When Sb2S2Te in R3m, No. 160 is calculated with HSE06+D3(BJ) (remark: doubtful: it includes the strain energy of another functional's geometry), the formation energy is -0.23 eV atom⁻¹.
When Ta4TiC2N3 in P3m1, No. 156 is calculated with r²SCAN, the formation energy is -0.97 eV atom⁻¹.
When V3Mo2 in I4/mmm is calculated with LDA (remark: doubtful: it includes the strain energy of another functional's geometry), the formation energy is -0.10 eV atom⁻¹.
We ran HSE06 on Ba2Li3Al in Cm, No. 8 (remark: doubtful: it includes the strain energy of another functional's geometry) and found that its formation energy is -0.04 eV atom⁻¹.
We ran rVV10 on SrAgPd2Ga in I-4m2, No. 119 and found that its formation energy is -0.46 eV atom⁻¹.
We ran PBEsol on TiOsAl2 in F-43m, No. 216 and found that its formation energy is -0.51 eV atom⁻¹.
When GaAl3BAs5 in R3m, No. 160 is calculated with PBEsol+D3(BJ) (remark: doubtful: it includes the strain energy of another functional's geometry), the formation energy is -0.14 eV atom⁻¹.
When AgAsSe2 in R3m, No. 160 is calculated with r²SCAN, the formation energy is -0.05 eV atom⁻¹. Experiment gives AgAsSe2 (phase not stated) a formation enthalpy of -54.4 kJ/mol, or -0.141 eV/atom (298 K, EMF).
We ran PET-OMat-S (machine-learned potential) on HgCu2Bi in Pmmn, No. 59 and found that its formation energy is 0.17 eV atom⁻¹.
We ran r2SCAN+SOC on NaAg2YCl6 in R-3, No. 148 and found that its formation energy is -1.73 eV atom⁻¹.
We ran TM on MgInBi in F-43m and found that its formation energy is -0.03 eV atom⁻¹.
When Hf2InN in P6_3/mmc, No. 194 is calculated with mBEEF (remark: doubtful: it includes the strain energy of another functional's geometry), the formation energy is -1.10 eV atom⁻¹.
When ordered AgIn0.5Ga0.5O2 in Pmma, No. 51 is calculated with PBEsol, the formation energy is -1.16 eV atom⁻¹.
We ran SevenNet-0 (machine-learned potential) on SrZn2 in P6/mmm, No. 191 and found that its formation energy is -0.24 eV atom⁻¹.
We ran SCAN+rVV10 on ordered Cd0.2Zn0.8S0.8Se0.2 in I-4m2, No. 119 and found that its formation energy is -0.88 eV atom⁻¹.
We ran r²SCAN on SrTiF6 in R-3m, No. 166 and found that its formation energy is -3.93 eV atom⁻¹.